PBEsol predicts that NaZnBiSb [I4/mmm] (remark: without LO-TO splitting) has a highest Γ-point phonon frequency of 168 cm⁻¹.

r²SCAN+D3(BJ) predicts that Sb2STe2 [P2/m] has a volume of 30 Å^3/atom.